Simulation summary

RuTa<sub>5</sub> (C2/m, no. 12) was studied in MACE-MPA-0 (machine-learned potential), where its volume equals 17.4 Å³/atom.

A sheet of CrSeI (Pmmn) (1 layer) was studied in r²SCAN+rVV10, where its cleavage energy equals 0.24 J/m2.

The point defect Cd<sub>Ag</sub> (next to 8 Ag and 4 Cu) in Cu<sub>4</sub>Ag<sub>5</sub> (P31m, no. 157) (doped with 20% cadmium) was studied in r²SCAN, where its density of states within about 0.4 eV of the Fermi level equals 0.271 states/eV per atom.

A (11-20) slab of InAuZr (P6<sub>3</sub>/mmc, no. 194) (7.2 Å thick film) was studied in BLYP, where its calculated band gap equals 0.00 eV.

Within PET-OMat-S (machine-learned potential), a neutral Ti-on-Hf antisite in HfZrTi3N5 (R3m) (40-atom cell, from the pure elements) is found to have a formation energy of 0.06 eV.

Zr substituting for Y (site 1 of 2) in Y3C (Immm) (1 in 27) was studied in r²SCAN, where its substitution energy equals -0.12 eV.

Nb5BGe3 (P63/mcm) was studied in r²SCAN+SOC, where its density of states within about 0.4 eV of the Fermi level equals 0.461 states/eV per atom.

A (110) slab of Zn<sub>2</sub>PdTa (P4/mmm, no. 123) (6.1 Å thick film) was studied in PBEsol (remark: doubtful: the k-mesh, or the interpolation on it, may be too coarse), where its work function equals 4.50 eV.

Within PBEsol, a (100) film of SrAl2Te4 (about 12 Å thick (on the ordered crystal's own axes)) is found to have a lattice constant a of 6.637 Å, a lattice constant b of 8.200 Å, a mean distance to the nearest neighbour of 2.740 Å and a height between the outermost atoms of 11.24 Å.

Within PET-OMat-S (machine-learned potential), Pt<sub>3</sub>RhSb<sub>8</sub> (R-3, no. 148) is found to have a volume of 23.1 Å³/atom.

Within r²SCAN, the point defect N<sub>S</sub> in CdHgSTe (R3m, no. 160) (on 1 of 7 sublattice sites) is found to have a lattice constant a of 4.344 Å, a lattice constant c of 21.68 Å, a mean distance from the doped site to its 4 nearest neighbours of 2.205 Å and a change in volume per atom of -3.322 %.

Within r²SCAN+rVV10, an isolated sheet of Ge<sub>4</sub>SSe<sub>2</sub>Te (Pm, no. 6) (number of layers: 3) is found to have a mean distance to the nearest neighbour of 2.525 Å, a height between the outermost atoms of 13.85 Å and a mean spacing of the layers of 5.553 Å.

NbW2MoTe8 (P3m1) was studied in OFR2, where its density of states within about 0.4 eV of the Fermi level equals 0.321 states/eV per atom.

SnPdCaGe (Cmc2<sub>1</sub>, no. 36) was studied in r²SCAN, where its density equals 6.588 g/cm³, its mean distance to the nearest neighbour equals 2.765 Å, its lattice constant a equals 4.406 Å, its lattice constant b equals 10.99 Å, its lattice constant c equals 7.032 Å and its mean distance from Sn to its 12 nearest neighbours equals 3.141 Å.

Within r²SCAN+D3(BJ), VTe<sub>2</sub> (R3m, no. 160) is found to have a lattice constant a of 3.615 Å, a lattice constant c of 20.49 Å, a density of 6.579 g/cm³, a mean distance to the nearest neighbour of 2.706 Å and a mean spacing of the layers of 6.829 Å.

Within HSE06, the point defect Co<sub>In</sub> in CuAu-ordered InCuS<sub>2</sub> (P-4m2, no. 115) (on 1 of 8 sublattice sites) (remark: doubtful) is found to have a net spin moment of the cell of 2 μB.